When the reaction Si2Cl6* → SiCl2SiCl3* + Cl* on Si-terminated tetragonal MoSi2(112) precovered with 3.0 (Cp) per nm² (1.65 nm² cell) is calculated with RPBE//rev-vdW-DF2 (remark: the layer rearranges into a higher form than its reference, and a lower one may exist; the search may have missed a lower arrangement of the layer; the clean surface's cell may differ in width; the clean surface's value is doubtful; it binds differently on the clean surface), the transition-state destabilization relative to the clean surface, both energies referenced to the gas (positive = less stable) is 0.84 eV.

When the reaction Ir(EtCp)(cod)* → Ir(cyclo[CCH2CH2CHCHCH2CH2CH])(EtCp)* + H* on Ir(211) precovered with 5.5 H per nm² (1.82 nm² cell, cod: 1,5-cyclooctadiene) is calculated with RPBE//rev-vdW-DF2 (remark: the barrier may be far too high, as the path may not begin at the reactant's lowest pose; the clean surface was searched harder than the layer), the transition-state destabilization relative to the clean surface, both energies referenced to the gas (positive = less stable) is 2.26 eV.

When the reaction Ru(C2H5)Cp(CO)2* → Ru(C2H5)(CO)2* + (Cp)* on Ru(0001) precovered with 1.9 (Cp) per nm² (1.59 nm² cell) is calculated with rev-vdW-DF2 (remark: this method missed its lab check on clean surfaces' barriers; DFT didn't follow the whole path; the clean surface's value is doubtful; it binds differently on the clean surface), the transition-state destabilization relative to the clean surface, both energies referenced to the gas (positive = less stable) is 0.34 eV.

When the dissociation SiHCl3* → SiCl3* + H* on the Ni-terminated δ-Ni2Si(100) surface (axis setting b < a < c) precovered with 22.9 Ni atoms per nm² (1.05 nm² cell) is calculated with r²SCAN+rVV10//rev-vdW-DF2 (remark: the same calculation in rev-vdW-DF2 missed its lab check on clean surfaces' barriers; may include the slab's own magnetism; the saddle is mainly another motion than the bond's breaking; it binds differently on the clean surface), the transition-state destabilization relative to the clean surface, both energies referenced to the gas (positive = less stable) is 0.67 eV.

When the reaction SiH2I2* → SiHI2* + H* on Co/Si-terminated CoSi(100) precovered with 3.4 CO per nm² (1.17 nm² cell) is calculated with optB88-vdW//rev-vdW-DF2 (remark: the same calculation in rev-vdW-DF2 missed its lab check on clean surfaces' barriers; the clean surface's value is doubtful), the transition-state destabilization relative to the clean surface, both energies referenced to the gas (positive = less stable) is -0.23 eV.

We ran RPBE//rev-vdW-DF2 on the WSi2(112) surface reaction SiHCl3* → SiHCl2* + Cl* (tetragonal structure, Si-terminated slab, 14.5 at./nm² of preadsorbed Si) (1.24 nm² cell) (remark: the search may have missed a lower arrangement of the layer; the saddle is mainly another motion than the bond's breaking; it binds differently on the clean surface) and found that its transition-state destabilization relative to the clean surface, both energies referenced to the gas (positive = less stable) is -0.04 eV.

When the surface reaction Al(CH3)3_ads → Al(CH3)2_ads + CH3_ads on Mo(321) with a Cl precoverage of 7.2 × 10¹⁴ atoms/cm² (1.11 nm² cell) is calculated with r²SCAN+rVV10//rev-vdW-DF2 (remark: the same calculation in rev-vdW-DF2 missed its lab check on clean surfaces' barriers; the layer rearranges into a higher form than its reference, and a lower one may exist; the clean surface's value is doubtful), the transition-state destabilization relative to the clean surface, both energies referenced to the gas (positive = less stable) is 2.09 eV.

When the reaction of adsorbed Si3H8 with adsorbed chlorine to form adsorbed SiH3SiH2SiH2 and adsorbed HCl on Ni/Si-terminated NiSi(111) carrying 6.9 preadsorbed Cl atoms per nm² (1.16 nm² cell) is calculated with r²SCAN+rVV10//rev-vdW-DF2 (remark: the same calculation in rev-vdW-DF2 missed its lab check on clean surfaces' barriers; the surface itself rearranges; it binds differently on the clean surface), the transition-state destabilization relative to the clean surface, both energies referenced to the gas (positive = less stable) is 0.70 eV.

We ran optB88-vdW//rev-vdW-DF2 on the reaction TiCpCl3* → TiCpCl2* + Cl* on Si-terminated C54-TiSi2(111) precovered with 13.9 H per nm² (1.36 nm² cell) (remark: the same calculation in rev-vdW-DF2 missed its lab check on clean surfaces' barriers; the surface itself rearranges; may include a further rebuilding of the surface; it binds differently on the clean surface) and found that its transition-state destabilization relative to the clean surface, both energies referenced to the gas (positive = less stable) is 0.32 eV.

We ran optB88-vdW//rev-vdW-DF2 on the reaction CH3OH* → CH3O* + H* on Rh(111) precovered with 1.3 acac per nm² (1.57 nm² cell, acac: acetylacetonate) (remark: the same calculation in rev-vdW-DF2 missed its lab check on clean surfaces' barriers; the clean surface's cell may differ in width) and found that its transition-state destabilization relative to the clean surface, both energies referenced to the gas (positive = less stable) is -0.08 eV.

When Ti(CH3)Cl3* dissociation to Ti(CH3)Cl2* + Cl* over Al-precovered, Al-terminated Al3Ti(110) (17.1 adatoms/nm²) (1.4 nm² cell) is calculated with r²SCAN+rVV10//rev-vdW-DF2 (remark: the same calculation in rev-vdW-DF2 missed its lab check on clean surfaces' barriers; the clean surface was searched harder than the layer; DFT didn't follow the whole path; it binds differently on the clean surface), the transition-state destabilization relative to the clean surface, both energies referenced to the gas (positive = less stable) is 1.38 eV.

When the reaction Ru(acac)2(CO)2* → Ru(CH3C(O)CC(CH3)O)(acac)(CO)2* + H* on Al-terminated RuAl(100) precovered with 14.9 Al per nm² (1.61 nm² cell, acac: acetylacetonate) is calculated with r²SCAN+rVV10//rev-vdW-DF2 (remark: the same calculation in rev-vdW-DF2 missed its lab check on clean surfaces' barriers; the layer is metastable; the clean surface was searched harder than the layer; it binds differently on the clean surface), the transition-state destabilization relative to the clean surface, both energies referenced to the gas (positive = less stable) is 2.91 eV.

When Si2H6* → 2 SiH3* on Si-terminated NbSi2(10-12) with 3.9 N(CH3)2/nm² preadsorbed (1.53 nm² cell) is calculated with optB88-vdW//rev-vdW-DF2 (remark: the same calculation in rev-vdW-DF2 missed its lab check on clean surfaces' barriers; the layer rearranges into a higher form than its reference, and a lower one may exist; an earlier saddle may be higher; the clean surface's value is doubtful), the transition-state destabilization relative to the clean surface, both energies referenced to the gas (positive = less stable) is 0.64 eV.

We ran r²SCAN+rVV10//rev-vdW-DF2 on the reaction NiCp(NO)* → Ni(Cp)* + NO* on Si-terminated NiSi2(111) precovered with 5.2 CH3 per nm² (1.15 nm² cell) (remark: the same calculation in rev-vdW-DF2 missed its lab check on clean surfaces' barriers; it binds differently on the clean surface) and found that its transition-state destabilization relative to the clean surface, both energies referenced to the gas (positive = less stable) is 0.64 eV.

When the reaction TiI4* → TiI3* + I* on Al-terminated γ-TiAl(110) precovered with 3.7 CH3CH(CH2)CH3 per nm² (1.37 nm² cell) is calculated with optB88-vdW//rev-vdW-DF2 (remark: the same calculation in rev-vdW-DF2 missed its lab check on clean surfaces' barriers; the surface itself rearranges; the layer rearranges into a higher form than its reference, and a lower one may exist; may include a further rebuilding of the surface; it binds differently on the clean surface; DFT didn't follow the whole path; the clean surface's value is doubtful), the transition-state destabilization relative to the clean surface, both energies referenced to the gas (positive = less stable) is 1.53 eV.

When the reaction Sc(acac)3* → Sc(CH3C(O)CHC(CH2)O)(acac)2* + H* on Al/Sc-terminated Al3Sc(111) precovered with 4.9 CH3 per nm² (2.03 nm² cell, acac: acetylacetonate) is calculated with rev-vdW-DF2 (remark: this method missed its lab check on clean surfaces' barriers; it binds differently on the clean surface), the transition-state destabilization relative to the clean surface, both energies referenced to the gas (positive = less stable) is 1.89 eV.

When the reaction Co(CO)3(NO)* → Co(CO)3* + NO* on Al/Co-terminated CoAl(110) precovered with 4.4 H per nm² (0.91 nm² cell) is calculated with rev-vdW-DF2 (remark: this method missed its lab check on clean surfaces' barriers; the program warned about an electronic state; the clean surface's value is doubtful), the transition-state destabilization relative to the clean surface, both energies referenced to the gas (positive = less stable) is 0.63 eV.

When the reaction Rh(CH2CHCH2)* → Rh* + CH2CHCH2* on Si-terminated MnP-type RhSi(011) (axes b < a < c) precovered with 15.2 Si per nm² (1.58 nm² cell) is calculated with rev-vdW-DF2 (remark: this method missed its lab check on clean surfaces' barriers; the saddle has no imaginary mode on a rigid slab; the surface itself rearranges; the clean surface's value is doubtful), the transition-state destabilization relative to the clean surface, both energies referenced to the gas (positive = less stable) is -1.19 eV.

When dissociation of adsorbed SiH2I2 into SiHI2* and H* on Si-terminated CoSi2(111) bearing 1.8 PF3 per nm² (1.12 nm² cell) is calculated with r²SCAN+rVV10//rev-vdW-DF2 (remark: the same calculation in rev-vdW-DF2 missed its lab check on clean surfaces' barriers; the clean surface's value is doubtful), the transition-state destabilization relative to the clean surface, both energies referenced to the gas (positive = less stable) is 0.08 eV.

When SiH3Cl* → SiH3* + Cl* on I-precovered, Si-terminated TaSi2(10-12) (6.5 I/nm²) (1.53 nm² cell) is calculated with RPBE//rev-vdW-DF2 (remark: the barrier may be far too high, as the path may not begin at the reactant's lowest pose; the surface itself rearranges; the search may have missed a lower arrangement of the layer; it binds differently on the clean surface), the transition-state destabilization relative to the clean surface, both energies referenced to the gas (positive = less stable) is 2.81 eV.

We ran RPBE//rev-vdW-DF2 on the reaction H2* → 2 H* on Al/Rh-terminated RhAl(110) precovered with 15.8 Al per nm² (1.01 nm² cell) (remark: the surface itself rearranges; it binds differently on the clean surface) and found that its transition-state destabilization relative to the clean surface, both energies referenced to the gas (positive = less stable) is 1.29 eV.

We ran rev-vdW-DF2 on the reaction IrCl(CO)3* → IrCl(CO)2* + CO* on Si-terminated IrSi(011) (axes b < a < c) precovered with 19.1 Ir per nm² (1.57 nm² cell) (remark: this method missed its lab check on clean surfaces' barriers; the clean surface's value is doubtful) and found that its transition-state destabilization relative to the clean surface, both energies referenced to the gas (positive = less stable) is -0.62 eV.

When the dissociation of adsorbed SiH3Cl into adsorbed SiH3 and adsorbed Cl on the Si-terminated (011) surface of PtSi (b < a < c setting) precovered with 15.8 Si per nm² (1.58 nm² cell) is calculated with rev-vdW-DF2 (remark: this method missed its lab check on clean surfaces' barriers; the search may have missed a lower arrangement of the layer; it binds differently on the clean surface), the transition-state destabilization relative to the clean surface, both energies referenced to the gas (positive = less stable) is -0.04 eV.

We ran rev-vdW-DF2 on the splitting of an acac ligand from adsorbed Cu(acac)2, giving adsorbed Cu(acac) and co-adsorbed acac, on the Al-terminated (001) surface of θ-CuAl2 precovered with 3.8 CH3 per square nanometre (1.83 nm² cell, acac: acetylacetonate) (remark: this method missed its lab check on clean surfaces' barriers; the surface itself rearranges; the search may have missed a lower arrangement of the layer; the clean surface's value is doubtful) and found that its transition-state destabilization relative to the clean surface, both energies referenced to the gas (positive = less stable) is 0.07 eV.